1. Ca2Ag5Zn5 (Pmmm), neutral Ca-on-Ag antisite (next to 5 Ag, 3 Ca and 4 Zn), 24-atom cell: r2SCAN meta-GGA density of states N(E) averaged over approximately EF ± 0.4 eV 0.406 states/eV per atom
2. uranium scandium sulfide UScS3 (Cmcm), As_S defect (site 1 of 2), 8.33% As substitution: HSE06 hybrid DFT total spin magnetic moment of the cell 10.55 μ_B, maximum atom-resolved spin moment 2.361 μ_B
3. Rh-Al compound RhAl3 (P42/mnm), Ir_Rh defect, site fraction 1/8: AM05 (remark: doubtful: it includes the strain energy of another functional's geometry) substitution energy E_sub 0.10 eV
4. Na3Pt10Si5 (R32), Ag substituting for Pt (site 1 of 3), 1 in 20: rVV10 density of states N(E) averaged over approximately EF ± 0.4 eV 0.316 states/eV per atom
5. barium manganese iron arsenide BaMnFeAs2 (I-4m2), (100) facet, film thickness 5.9 Å: HSE06 hybrid DFT theoretical band gap Eg 0.00 eV
6. Sr-Mg-Sc-Au compound SrMg2ScAu4 (R-3m): r2SCAN meta-GGA density of states N(E) averaged over approximately EF ± 0.4 eV 0.522 states/eV per atom
7. Ba-Cu-Bi compound BaCuBi (I41md), (110) facet, film thickness 8.3 Å: r2SCAN+SOC theoretical band gap Eg 0.31 eV
8. tantalum niobium molybdenum sulfide Ta2NbMo2S10 (Cm), freestanding sheet, thickness 1 layer: r2SCAN meta-GGA WF 6.04 eV